MnNi3Co2 (Amm2, no. 38) was studied in PBEsol, where its density of states N(E) averaged over approximately E_F ± 0.2 eV equals 1.288 states/eV per atom, its spin polarization near E_F equals -11.93 % and its largest local spin magnetic moment μ_spin equals 1.950 μB.

Within r2SCAN, GaAl2BP4 (Imm2) is found to have a density of states N(E) averaged over approximately E_F ± 0.2 eV of 0.229 states/eV per atom.

MnIr2Ge (Fm-3m, no. 225) was studied in vdW-DF2, where its density of states N(E) averaged over approximately E_F ± 0.2 eV equals 0.568 states/eV per atom, its ⟨v_F⟩ equals 3.438 10⁵ m/s, its spin polarization near E_F equals 35.32 %, its elastic tensor component C11 equals 134.7 GPa, its elastic tensor component C12 equals 175.9 GPa and its elastic tensor component C44 equals 57.76 GPa.

Within PBEsol, NbRuCoGa (F-43m, no. 216) (same cell size and shape as NbRuCoAl) is found to have a density of states N(E) averaged over approximately E_F ± 0.2 eV of 0.575 states/eV per atom, a ⟨v_F⟩ of 2.581 10⁵ m/s, a spin polarization near E_F of 69.95 %, a Hill-averaged shear modulus G_H of 64.53 GPa, a Hill Young's modulus E_H of 177.1 GPa and an elastic tensor component C11 of 272.1 GPa.

Nb2NiBi (P2_1/m, no. 11) ((010) in-plane biaxial strain of +0.5%) was studied in HSEsol+SOC, where its density of states N(E) averaged over approximately E_F ± 0.2 eV equals 0.527 states/eV per atom, its strain-induced change in total energy equals 0.410 meV atom⁻¹ and its direction-averaged in-plane stress σ_ip (positive for tension) equals 0.575 GPa.

Within r²SCAN+SOC, TaW4Cr4 (I4/mmm, no. 139) is found to have a density of states N(E) averaged over approximately E_F ± 0.2 eV of 0.492 states/eV per atom.

Sc2TaCo2 (Cmmm) was studied in HSE06, where its density of states N(E) averaged over approximately E_F ± 0.2 eV equals 0.530 states/eV per atom.

Ag8Ni (I4/mmm, no. 139) ((001) in-plane biaxial strain of -1.5%) was studied in r2SCAN, where its density of states N(E) averaged over approximately E_F ± 0.2 eV equals 0.315 states/eV per atom, its strain-induced change in total energy equals 1.669 meV atom⁻¹ and its direction-averaged in-plane stress σ_ip (positive for tension) equals -0.824 GPa.

Within r2SCAN, Pt3Fe3Cu2 (Cmmm, no. 65) is found to have a density of states N(E) averaged over approximately E_F ± 0.2 eV of 0.517 states/eV per atom, a spin polarization near E_F of -55.60 % and a largest local spin magnetic moment μ_spin of 3.317 μB.

Sc2IrAgAl4 (Amm2, no. 38) ((010) in-plane biaxial strain of -0.5%) was studied in LDA, where its density of states N(E) averaged over approximately E_F ± 0.2 eV equals 0.464 states/eV per atom.

Within LDA (VWN), Fe2CdSi (P4/mmm, no. 123) is found to have a density of states N(E) averaged over approximately E_F ± 0.2 eV of 0.920 states/eV per atom, a ⟨v_F⟩ of 2.918 10⁵ m/s, a spin polarization near E_F of -44.38 % and a largest local spin magnetic moment μ_spin of 1.034 μB.

Pb2SnZnTe4 (C2/m) was studied in r2SCAN, where its density of states N(E) averaged over approximately E_F ± 0.2 eV equals 0.080 states/eV per atom.

1T-SiTe2 (P-3m1, no. 164) (under uniaxial strain of +1.5% in the [11-20] direction) was studied in BEEF-vdW, where its density of states N(E) averaged over approximately E_F ± 0.2 eV equals 0.460 states/eV per atom, its ⟨v_F⟩ equals 5.042 10⁵ m/s, its strain-induced change in total energy equals 0.682 meV atom⁻¹ and its uniaxial tensile stress (negative in compression) equals 0.499 GPa.

Within HSEsol+SOC, CoGe2 (P4_2/mnm, no. 136) ((001) in-plane biaxial strain of +1%) is found to have a density of states N(E) averaged over approximately E_F ± 0.2 eV of 0.292 states/eV per atom, a strain-induced change in total energy of 1.630 meV atom⁻¹ and a direction-averaged in-plane stress σ_ip (positive for tension) of 1.967 GPa.

Sc3S4 (Cmmm) was studied in SCAN, where its density of states N(E) averaged over approximately E_F ± 0.2 eV equals 0.268 states/eV per atom.

Within MVS, TiMoInC (P6_3mc, no. 186) is found to have a density of states N(E) averaged over approximately E_F ± 0.2 eV of 0.385 states/eV per atom.